Simulation summary

We ran HSE06 hybrid DFT on a Si dangling bond (backed by three O) with added F near the interface of SiO2 on Si(001) (model 3) (3.6 Å into the amorphous SiO2 from interface 2) (remark: one site in one model; the site was built around H, so may be tight; a lower structure may be missing; not checked against measurements) and found that its energy of the passivation reaction with respect to free F2 molecules, for a Fermi level at the center of the Si bandgap (negative values exothermic) is -6.16 eV and its reaction energy for passivation by HF with release of 1/2 H2 (E_F at Si mid-gap, negative = exothermic) is -3.26 eV.